Computed values

Formula & Symmetry & Case & Functional & κ$_L$ along a in a single 100 nm grain [W/(m K)] & b-axis lattice thermal conductivity of a single 100 nm grain [W/(m K)] & Phonon thermal conductivity in the c direction inside one 100 nm grain [W/(m K)] \\
\hline
GaAl$_2$CrS$_6$ & C2/c, no. 15 & at T = 600 K & r2SCAN & 1.5 & 1.6 & 2.1 \\